According to rev-vdW-DF2, the band of the symmetric N-C stretch of CH3 bonded to N (2 modes per cell) at the reacting site after the step O-SiMe3* + ZrCp(NMe2)3 → O-Zr(C5H5)(NMe2)2* + SiMe3(NMe2) (earlier: SiMe3(NMe2) binds at O-H and loses NMe2 as HNMe2) on α-cristobalite SiO2(101) with 4.9 single silanols per nm² (1.6 nm² cell) (remark: such values missed their lab check in r2SCAN+rVV10; the product may have lower forms) has an intensity-weighted average harmonic wavenumber of 914 cm-1.